Formula	Case	Theory	Remark	Fraction of the surface shadowed by the molecules' van der Waals spheres	Diameter of the largest gap in the layer [Å]	Mean thickness of the molecular layer, from the surface to each molecule's top atom [Å]
amorphous HfO₂ film surface with an areal OH density of 6.7/nm²	inhibitor layer of 3-hexyne (bound by hexyne + H* → C6H11*), supercell area 1.19 nm², surface density 0.8 molecules per nm²	r2SCAN+rVV10	one patch of a glass that a learned potential made; this layer may not form	0.28	8.2	4.7